tetragonal CaSiAs2 [#122] was studied in DFT (LDA) (remark: doubtful: the cell is unstable against strain in DFT), where its stiffness matrix element C11 equals 133.5 GPa, its stiffness matrix element C12 equals 51.35 GPa, its stiffness matrix element C13 equals 36.75 GPa, its stiffness matrix element C33 equals 43.27 GPa and its stiffness matrix element C44 equals 15.88 GPa.
rhombohedral La2CoGe [#160] was studied in PET-OMat-S (machine-learned potential) (remark: doubtful: the cell is unstable against strain in DFT), where its stiffness matrix element C11 equals 57.09 GPa, its stiffness matrix element C12 equals 48.21 GPa, its stiffness matrix element C13 equals -2.10 GPa, its stiffness matrix element C33 equals 41.44 GPa and its stiffness matrix element C44 equals -2.70 GPa.